DFT results

Within DFT (r2SCAN), melilite-type MgBa2Si2O7 is found to have an isochoric specific heat at 298 K of 0.455 J/(g K).
Within hybrid DFT (HSE06), the O 1s core level of cubic Ni2GeO4 [Fd-3m] is found to have a binding energy from the valence band top of 527.84 eV.
Within hybrid DFT (HSE06), demicheleite-(Cl) (BiSCl) is found to have an electronic permittivity of 6.47, a refractive index of 2.54, a birefringence of 0.458, a reflectance below the gap of 0.190 and an electronic polarisability of 11.9 Å³ per formula unit.
trigonal HgAsP [P3m1] was studied in HSE06 with spin–orbit coupling, where its undoped Seebeck coefficient (a, 300 K) equals -1071 μV/K, its undoped Seebeck coefficient (a, 600 K) equals -547 μV/K, its undoped Seebeck coefficient (a, 900 K) equals -362 μV/K, its undoped Seebeck coefficient (c, 300 K) equals 672 μV/K, its undoped Seebeck coefficient (c, 600 K) equals 378 μV/K and its undoped Seebeck coefficient (c, 900 K) equals 262 μV/K.
Within r2SCAN+rVV10, tetragonal Na2KRbS2 [P4mm] (remark: without LO-TO splitting) is found to have a highest zone-center phonon frequency of 239 cm⁻¹.
monoclinic RaN2 [C2/c] was studied in DFT (r2SCAN), where its rms displacement along one axis at 0 K (Ra) equals 0.034 Å and its rms displacement along one axis at 0 K (N) equals 0.066 Å.
rhombohedral Al2V5C3 [R-3m] was studied in DFT (r2SCAN), where its rms displacement at 298 K (V, c) equals 0.051 Å, its rms displacement at 298 K (V, perpendicular to c) equals 0.051 Å, its rms displacement at 298 K (Al, c) equals 0.060 Å, its rms displacement at 298 K (Al, perpendicular to c) equals 0.076 Å, its rms displacement at 298 K (C, c) equals 0.061 Å and its rms displacement at 298 K (C, perpendicular to c) equals 0.056 Å.
Sr4GeTe5 [I4] was studied in r2SCAN and r2SCAN+rVV10, where its highest polar longitudinal frequency equals 176 cm-1.